Simulation summary

Within HSE06, an In atom (bonded to 6 O at 2.11 to 2.48 Å; 3.6 Å from the defect's centre; 0.3 Å into the amorphous InGaZnO4 from the interface) at an O vacancy with added H (charge +3; 0.6 Å into the amorphous InGaZnO4 from the interface) in a stack of model 2 of the amorphous SiO2/amorphous InGaZnO4 heterostructure (remark: one small model of the interface; includes a wider rearrangement of the stack; atoms move off their sites; the passivant doesn't stay bonded at the defect) is found to have a ground-state IAO charge of In of 1.24 e.